{"compound": "dissociation of adsorbed CH₃C(CH₃)OH into adsorbed CH₃C(CH₂)OH and H on Pt(111)", "method": "RPBE//rev-vdW-DF2", "Ea from the adsorbed reactant [eV]": 0.90}
{"compound": "bare Ir(111) surface", "system": "ordered monolayer of the alcohol C8H18O (R-OH → RO* + ½ H2, R = octyl), 4.49 molecules/nm², 2 per cell", "method": "BEEF-vdW on rev-vdW-DF2 geometries", "remark": "not checked against measurements; a thicker slab probably binds a little more strongly", "monolayer formation energy per molecule from the uncoated substrate and the vapor (negative values favorable) [eV]": -0.19}
{"compound": "Si₂H₆ on the (111) surface of rhodium precovered with 11.9 fluorine atoms per nm²", "system": "surface cell area 1.01 nm²", "method": "optB88-vdW//rev-vdW-DF2", "remark": "the same calculation in rev-vdW-DF2 missed its lab check on clean surfaces; an adsorbed state may be short-lived; it may split as it lands", "adsorption energy E_ads (negative = bound) [eV]": -0.92}
{"compound": "the reaction HI* → H* + I* on Mo(110) precovered with 1.1 PhMe per nm²", "system": "1.75 nm² cell", "method": "RPBE//rev-vdW-DF2", "remark": "the clean surface was searched harder than the layer; the clean surface's cell may differ in width; the clean surface's value is doubtful", "ΔΔE_TS (covered − clean, each vs. gas phase) [eV]": 0.11}